{"formula": "Cr3HfTi2N6 (chromium hafnium titanium nitride)", "sg": "P3m1", "case": "V_N^{0} center (site 2 of 6), 48 atoms per supercell", "xc": "DFT (r2SCAN)", "mean outward shift of the defect site's first shell of neighbours [Å]": -0.005, "largest shift of a host atom [Å]": 0.052}
{"formula": "intermetallic MgPd2Cu", "sg": "I4/mmm", "case": "Au_Pd center (site 1 of 2), 1/16 substitution", "xc": "r2SCAN+SOC", "density of states within about 0.4 eV of the Fermi level [states/eV per atom]": 0.245}
{"formula": "TlAsSe3(100) surface", "sg": "P21", "case": "d_slab = 19.1 Å", "xc": "DFT (r2SCAN)", "ionization potential [eV]": 4.86}
{"formula": "Zr3Ta4C7 (zirconium tantalum carbide)", "sg": "C2/m", "case": "Ti_Zr center (site 1 of 2), 1/9 substitution", "xc": "DFT (r2SCAN)", "density of states within about 0.4 eV of the Fermi level [states/eV per atom]": 0.259}
{"formula": "intermetallic CrRh2(10-10) surface", "sg": "P-62m", "case": "d_slab = 6.1 Å", "xc": "DFT (r2SCAN)", "remark": "doubtful", "work function [eV]": 4.74}
{"formula": "Ba4AgAuO6 (barium silver gold oxide)", "sg": "Cmcm", "case": "P_O center (site 3 of 3), 1/12 substitution", "xc": "vdW-DF-cx", "remark": "doubtful", "net spin moment of the cell [μB]": 0.500, "largest spin moment on one atom [μB]": 0.318}
{"formula": "intermetallic MnNiZnCd5", "sg": "Amm2", "xc": "PET-OMat-S (machine-learned potential)", "shear modulus (Hill average) [GPa]": 31.21, "Young's modulus (Hill average) [GPa]": 82.92, "highest zone-centre vibration of the computed cell [cm⁻¹]": 200.2, "Poisson's ratio (Hill average)": 0.329, "longitudinal speed of sound in a polycrystal [km/s]": 3.738, "transverse speed of sound in a polycrystal [km/s]": 1.889}
{"formula": "ScAg2Sb (scandium silver antimonide)", "sg": "P4/mmm", "case": "Ta_Sc center, 1/8 substitution", "xc": "r2SCAN-L", "remark": "doubtful: it includes the strain energy of another functional's geometry", "substitution energy [eV]": 2.72}
{"formula": "intermetallic ScPt3Ga3(10-11) surface", "sg": "R-3", "case": "d_slab = 11.0 Å", "xc": "DFT (r2SCAN)", "surface energy [J/m²]": 1.36}
{"formula": "intermetallic IrNiSn4(101) surface", "sg": "P4/mmm", "case": "d_slab = 3.6 Å", "xc": "DFT (PBEsol)", "remark": "doubtful", "density of states within about 0.2 eV of the Fermi level [states/eV per atom]": 0.678}
{"formula": "intermetallic Nb2RhAl3(10-10) surface", "sg": "P63/mmc", "case": "d_slab = 13.5 Å", "xc": "DFT (r2SCAN)", "density of states within about 0.2 eV of the Fermi level [states/eV per atom]": 0.471}
{"formula": "Pd6Ba2GeAs", "sg": "R-3m", "case": "As_Pd^{0} center, 30-atom supercell, referenced to the pure elements", "xc": "PET-OMAD-S (machine-learned potential)", "defect formation energy [eV]": 0.36}
{"formula": "AuBiTe (gold bismuth telluride)", "case": "(001) surface slab, thickness ≈ 10 Å, indices referred to the ordered cell", "xc": "DFT-LDA", "density of states within about 0.2 eV of the Fermi level [states/eV per atom]": 0.379}
{"formula": "scheelite WSrO4", "sg": "I41/a", "xc": "hybrid DFT (HSE06)", "theoretical widest gap near the Fermi level [eV]": 6.176, "theoretical gap between filled and empty levels [eV]": 6.176}
{"formula": "La2Al2Pb3Ge", "sg": "P3m1", "xc": "SevenNet-0 (machine-learned potential)", "bulk modulus [GPa]": 43}
{"formula": "PdIn", "sg": "Pm-3m", "case": "Rh substituting for In, 6.25% Rh", "xc": "DFT (r2SCAN)", "lattice constant a [Å]": 3.256, "mean distance from the doped site to its 8 nearest neighbours [Å]": 2.919, "change in volume per atom [%]": -1.019}
{"formula": "intermetallic Nb2Zn3Ga", "sg": "R-3m", "xc": "r2SCAN+SOC", "density of states within about 0.4 eV of the Fermi level [states/eV per atom]": 0.406}
{"formula": "NiGa2Al", "sg": "Cmcm", "xc": "PET-OMat-S (machine-learned potential)", "remark": "without LO-TO splitting", "top optical phonon [cm⁻¹]": 284}
{"formula": "intermetallic BaPtZn3", "sg": "I4mm", "xc": "PET-OMAD-S (machine-learned potential)", "volume [Å³ per atom]": 20.7}
{"formula": "In6N3PAs2", "sg": "P31m", "xc": "SevenNet-l3i5 (machine-learned potential)", "volume [Å³ per atom]": 21.4}
{"formula": "intermetallic Mg4Ag5Zn", "case": "(110) surface slab, film thickness ~9 Å", "xc": "HSE12s", "theoretical band gap [eV]": 0.00}
{"formula": "intermetallic MgAgCu(001) surface", "sg": "P4/nmm", "case": "d_slab = 10.0 Å", "xc": "TASK", "density of states within about 0.2 eV of the Fermi level [states/eV per atom]": 0.305}
{"formula": "Cd4S3Se", "sg": "R3m", "case": "Zn_Cd center (site 1 of 8), 1/24 substitution", "xc": "hybrid DFT (HSE06)", "substitution energy [eV]": -0.21}
{"formula": "D022 InPd3", "case": "Ni_In center, 1/8 substitution", "xc": "hybrid DFT (HSE06)", "density of states within about 0.4 eV of the Fermi level [states/eV per atom]": 0.360, "spin polarisation near the Fermi level [%]": -4.31, "net spin moment of the cell [μB]": 1.142, "largest spin moment on one atom [μB]": 1.086}
{"formula": "In3GaAl2N6 (indium gallium aluminum nitride)", "sg": "C2", "xc": "PET-OMat-S+D3(BJ) (machine-learned potential)", "elastic Debye temperature [K]": 519.0}
{"formula": "gamma-Rh2SrAs2(100) surface", "case": "d_slab = 6.0 Å", "xc": "r2SCAN+SOC", "density of states within about 0.2 eV of the Fermi level [states/eV per atom]": 0.655}
{"formula": "intermetallic NbNi2Al", "sg": "P4/mmm", "xc": "DFT (PBEsol)", "energy of formation [eV per atom]": -0.45}
{"formula": "CdLi2SiSe2STe", "sg": "Cm", "xc": "DFT-LDA", "theoretical band gap [eV]": 1.56}
{"formula": "SnSi3 (tin silicide)", "sg": "P1", "xc": "SCAN0", "onset of strong absorption (10 per μm) [eV]": 2.541, "reflectance at 589 nm [%]": 43.77, "refractive index at 589 nm": 4.910, "extinction coefficient at 589 nm": 0.008, "refractive index at 193 nm": 1.222, "extinction coefficient at 193 nm": 3.205}
{"formula": "Sr3Zn2Sn4", "sg": "C2/m", "xc": "BEEF-vdW", "density of states within about 0.2 eV of the Fermi level [states/eV per atom]": 0.251}
{"formula": "Mg2Pt3Si", "sg": "R-3m", "xc": "DFT (r2SCAN)", "volume [Å³ per atom]": 16.0}
{"formula": "intermetallic VW", "sg": "Pm-3m", "case": "Mo_V center, 1/16 substitution", "xc": "r2SCAN+SOC", "density of states within about 0.4 eV of the Fermi level [states/eV per atom]": 0.827}